DFT results

LaCu2BiO2Se2 (P4mm), +1.5% biaxial strain in the (100) plane
functional: DFT (PBEsol)
remark: without LO-TO splitting
highest Γ-point phonon frequency: 418 cm^-1